{"compound": "MgAu2GeO4", "space_group": "I-4", "method": "MACE-MPA-0 (machine-learned potential)", "volume [Å³ per atom]": 15}
{"compound": "Ba2GeSiN4", "space_group": "I-4", "method": "PET-OMAD-S+D3(BJ) (machine-learned potential)", "volume [Å³ per atom]": 15}
{"compound": "AlIn2Se2P2", "space_group": "C2/m", "method": "PBEsol", "volume [Å³ per atom]": 21}
{"compound": "Ta3NbMo2", "space_group": "P4/mmm", "method": "SCAN", "volume [Å³ per atom]": 17}